{"compound": "BN", "space_group": "No. 187", "system": "sheet, 4 monolayers", "method": "rVV10", "average nearest-neighbour interatomic distance [angstrom]": 1.455, "vertical height h between the lowest and highest atoms [angstrom]": 9.983, "average interlayer spacing [angstrom]": 3.327}
{"compound": "CsScF4 (100) surface", "space_group": "No. 119", "system": "4.1-Å-thick slab", "method": "PBEsol", "average nearest-neighbour interatomic distance [angstrom]": 2.106, "separation of the film's two opposite outermost atomic planes [angstrom]": 2.498, "closest atom–atom distance [angstrom]": 1.963}
{"compound": "ordered Hg0.4Zn0.6S (11-20) surface", "space_group": "No. 160", "system": "3.9-Å-thick slab", "method": "PBEsol", "average nearest-neighbour interatomic distance [angstrom]": 2.296, "separation of the film's two opposite outermost atomic planes [angstrom]": 2.590, "closest atom–atom distance [angstrom]": 2.236}
{"compound": "MoGeSi (110) surface", "space_group": "No. 107", "system": "4.6-Å-thick slab", "method": "LDA", "average nearest-neighbour interatomic distance [angstrom]": 2.505, "separation of the film's two opposite outermost atomic planes [angstrom]": 2.542, "closest atom–atom distance [angstrom]": 2.456}
{"compound": "zinc-blende CdS (110) surface", "system": "8.2-Å-thick slab", "method": "r²SCAN", "average nearest-neighbour interatomic distance [angstrom]": 2.488, "separation of the film's two opposite outermost atomic planes [angstrom]": 6.585, "closest atom–atom distance [angstrom]": 2.472}
{"compound": "SnSSe", "space_group": "No. 186", "system": "sheet, 1 ML", "method": "PBE+D3(BJ)", "average nearest-neighbour interatomic distance [angstrom]": 2.638, "vertical height h between the lowest and highest atoms [angstrom]": 3.082, "a-axis lattice constant [angstrom]": 3.739}
{"compound": "ordered Mg0.25Zn0.75O (010) surface", "space_group": "No. 8", "system": "8.1-Å-thick slab", "method": "PBEsol", "average nearest-neighbour interatomic distance [angstrom]": 1.916, "separation of the film's two opposite outermost atomic planes [angstrom]": 6.520, "closest atom–atom distance [angstrom]": 1.854}
{"compound": "CdSn3O4", "space_group": "No. 38", "system": "sheet, 1 ML", "method": "PBE+D3(BJ)", "average nearest-neighbour interatomic distance [angstrom]": 2.189, "vertical height h between the lowest and highest atoms [angstrom]": 2.301, "a-axis lattice constant [angstrom]": 4.234, "lattice parameter b [angstrom]": 7.303}
{"compound": "Ga3AlPAs3 (11-20) surface", "space_group": "No. 160", "system": "7.9-Å-thick slab", "method": "PBEsol", "average nearest-neighbour interatomic distance [angstrom]": 2.399, "separation of the film's two opposite outermost atomic planes [angstrom]": 6.583, "closest atom–atom distance [angstrom]": 2.325}
{"compound": "RhCo", "space_group": "R-3m", "system": "(11-20) surface, 3.9 Å film", "method": "PBEsol", "average nearest-neighbour interatomic distance [angstrom]": 2.403, "separation of the film's two opposite outermost atomic planes [angstrom]": 2.498, "closest atom–atom distance [angstrom]": 2.213}
{"compound": "LiPd (11-20) surface", "space_group": "No. 187", "system": "5.5-Å-thick slab", "method": "PBEsol", "average nearest-neighbour interatomic distance [angstrom]": 2.588, "separation of the film's two opposite outermost atomic planes [angstrom]": 4.746, "closest atom–atom distance [angstrom]": 2.522}
{"compound": "akimotoite (MgSiO3)", "system": "(0001) facet, 4.6-Å-thick slab", "method": "r²SCAN", "average nearest-neighbour interatomic distance [angstrom]": 1.802, "separation of the film's two opposite outermost atomic planes [angstrom]": 3.095, "closest atom–atom distance [angstrom]": 1.783}
{"compound": "In2Sn (010) surface", "space_group": "No. 12", "system": "6.7-Å-thick slab", "method": "PBEsol", "average nearest-neighbour interatomic distance [angstrom]": 3.152, "separation of the film's two opposite outermost atomic planes [angstrom]": 4.975, "closest atom–atom distance [angstrom]": 3.069}
{"compound": "AuCuSn2", "space_group": "P-3m1", "system": "(10-10) surface, 7.3 Å film", "method": "PBEsol", "average nearest-neighbour interatomic distance [angstrom]": 2.628, "separation of the film's two opposite outermost atomic planes [angstrom]": 5.611, "closest atom–atom distance [angstrom]": 2.611}
{"compound": "rock-salt PbSe (001) surface", "space_group": "No. 225", "system": "18.5-Å-thick slab", "method": "PBEsol", "average nearest-neighbour interatomic distance [angstrom]": 2.909, "separation of the film's two opposite outermost atomic planes [angstrom]": 15.15, "closest atom–atom distance [angstrom]": 2.865}
{"compound": "Y2O3 (0001) surface", "space_group": "No. 167", "system": "7.6-Å-thick slab", "method": "PBE", "average nearest-neighbour interatomic distance [angstrom]": 2.159, "separation of the film's two opposite outermost atomic planes [angstrom]": 5.920, "closest atom–atom distance [angstrom]": 2.067}
{"compound": "MnHgSSe (11-20) surface", "space_group": "No. 156", "system": "6.2-Å-thick slab", "method": "PBEsol", "average nearest-neighbour interatomic distance [angstrom]": 2.387, "separation of the film's two opposite outermost atomic planes [angstrom]": 4.379, "closest atom–atom distance [angstrom]": 2.289}
{"compound": "CeIr2Si2", "space_group": "I4/mmm", "system": "(100) surface, 8.1 Å film", "method": "PBEsol", "average nearest-neighbour interatomic distance [angstrom]": 2.492, "separation of the film's two opposite outermost atomic planes [angstrom]": 6.552, "closest atom–atom distance [angstrom]": 2.325}
{"compound": "α-Ga2O3", "space_group": "R-3c", "system": "(0001) surface, 4.5 Å film", "method": "PBEsol", "average nearest-neighbour interatomic distance [angstrom]": 1.826, "separation of the film's two opposite outermost atomic planes [angstrom]": 2.780, "closest atom–atom distance [angstrom]": 1.788}
{"compound": "Sc2Ge2S5", "space_group": "No. 164", "system": "sheet, 2 monolayers", "method": "rev-vdW-DF2", "average nearest-neighbour interatomic distance [angstrom]": 2.596, "vertical height h between the lowest and highest atoms [angstrom]": 27.30, "average interlayer spacing [angstrom]": 15.16}
{"compound": "TiN (001) surface", "system": "12.6-Å-thick slab", "method": "PBEsol", "average nearest-neighbour interatomic distance [angstrom]": 2.057, "separation of the film's two opposite outermost atomic planes [angstrom]": 10.63, "closest atom–atom distance [angstrom]": 1.970}
{"compound": "YScAs2 (110) surface", "space_group": "No. 123", "system": "11.2-Å-thick slab", "method": "PBEsol", "average nearest-neighbour interatomic distance [angstrom]": 2.746, "separation of the film's two opposite outermost atomic planes [angstrom]": 8.715, "closest atom–atom distance [angstrom]": 2.643}
{"compound": "HfPd2", "system": "(110) film, about 10 Å thick, with Au for the outermost Pd", "method": "PBE", "average nearest-neighbour interatomic distance [angstrom]": 2.785, "vertical height h between the lowest and highest atoms [angstrom]": 7.398, "nearest-neighbor distance between a substituted site and the rest of the film [angstrom]": 2.828}
{"compound": "monoclinic AlNbO4 (001) surface", "space_group": "No. 12", "system": "12.3-Å-thick slab", "method": "PBEsol", "average nearest-neighbour interatomic distance [angstrom]": 1.864, "separation of the film's two opposite outermost atomic planes [angstrom]": 10.77, "closest atom–atom distance [angstrom]": 1.790}
{"compound": "Ga3AlP2As2 (010) surface", "space_group": "No. 8", "system": "3.9-Å-thick slab", "method": "PBEsol", "average nearest-neighbour interatomic distance [angstrom]": 2.325, "separation of the film's two opposite outermost atomic planes [angstrom]": 2.622, "closest atom–atom distance [angstrom]": 2.284}
{"compound": "Te5Se (100) surface", "space_group": "No. 3", "system": "5.8-Å-thick slab", "method": "PBE", "average nearest-neighbour interatomic distance [angstrom]": 2.770, "separation of the film's two opposite outermost atomic planes [angstrom]": 3.342, "closest atom–atom distance [angstrom]": 2.647}
{"compound": "VO2(B)", "space_group": "No. 12", "system": "(100) facet, 11.5-Å-thick slab", "method": "PBE", "average nearest-neighbour interatomic distance [angstrom]": 1.801, "separation of the film's two opposite outermost atomic planes [angstrom]": 9.893, "closest atom–atom distance [angstrom]": 1.660}
{"compound": "PdNiSi2 (010) surface", "space_group": "No. 31", "system": "10.7-Å-thick slab", "method": "PBEsol", "average nearest-neighbour interatomic distance [angstrom]": 2.327, "separation of the film's two opposite outermost atomic planes [angstrom]": 9.497, "closest atom–atom distance [angstrom]": 2.247}
{"compound": "ordered Ta0.5Nb0.5N (11-20) surface", "space_group": "No. 187", "system": "7.3-Å-thick slab", "method": "LDA", "average nearest-neighbour interatomic distance [angstrom]": 2.116, "separation of the film's two opposite outermost atomic planes [angstrom]": 5.662, "closest atom–atom distance [angstrom]": 2.022}
{"compound": "rhombohedral Bi (0001) surface", "space_group": "No. 166", "system": "3.8-Å-thick slab", "method": "LDA", "average nearest-neighbour interatomic distance [angstrom]": 3.054, "separation of the film's two opposite outermost atomic planes [angstrom]": 1.604, "closest atom–atom distance [angstrom]": 3.054}
{"compound": "ZrNbC2", "space_group": "R-3m", "system": "(11-20) surface, 9.7 Å film", "method": "PBE", "average nearest-neighbour interatomic distance [angstrom]": 2.176, "separation of the film's two opposite outermost atomic planes [angstrom]": 7.992, "closest atom–atom distance [angstrom]": 2.074}
{"compound": "Si2C3 (001) surface", "space_group": "No. 12", "system": "8.4-Å-thick slab", "method": "PBEsol", "average nearest-neighbour interatomic distance [angstrom]": 1.647, "separation of the film's two opposite outermost atomic planes [angstrom]": 8.523, "closest atom–atom distance [angstrom]": 1.354}